Computed values

crystal; symmetry; case; method; result
PdCuZnAl(110) surface; P4mm, no. 99; 6.4-Å-thick slab; r²SCAN; "average nearest-neighbor distance 2.537 Å; film thickness (nucleus to nucleus) 4.444 Å; minimum distance between any two atoms 2.498 Å"
Pt4NiCu5; -; (100)-oriented film, thickness ≈ 13 Å, indices referred to the ordered cell, Ru substituted for the outermost Cu; PBEsol; "average nearest-neighbor distance 2.550 Å; z_max − z_min of the atomic positions 11.60 Å; distance from a substituent to the closest unsubstituted atom of the slab 2.536 Å"
Mg2NiSi(11-20) surface; P63/mmc, no. 194; 6.1-Å-thick slab; r²SCAN; "average nearest-neighbor distance 2.521 Å; film thickness (nucleus to nucleus) 4.737 Å; minimum distance between any two atoms 2.259 Å"
EuI2; Pnma; (100) surface, 12.1 Å film; PBEsol; "average nearest-neighbor distance 3.223 Å; film thickness (nucleus to nucleus) 9.491 Å; minimum distance between any two atoms 3.172 Å"
NiCu2Zn3(10-10) surface; P-3m1, no. 164; 10.6-Å-thick slab; r²SCAN; "average nearest-neighbor distance 2.435 Å; film thickness (nucleus to nucleus) 9.216 Å; minimum distance between any two atoms 2.350 Å"
Rb2LiAs; Cmcm; (010) surface, 20.5 Å film; PBEsol; "average nearest-neighbor distance 2.948 Å; film thickness (nucleus to nucleus) 19.79 Å; minimum distance between any two atoms 2.404 Å"
LaHfAu2Ga2(11-20) surface; P-6m2, no. 187; 8.9-Å-thick slab; r²SCAN; "average nearest-neighbor distance 2.758 Å; film thickness (nucleus to nucleus) 7.060 Å; minimum distance between any two atoms 2.518 Å"
HfTaC2(001) surface; P4/nmm, no. 129; 9.0-Å-thick slab; r²SCAN; "average nearest-neighbor distance 2.214 Å; film thickness (nucleus to nucleus) 6.735 Å; minimum distance between any two atoms 2.185 Å"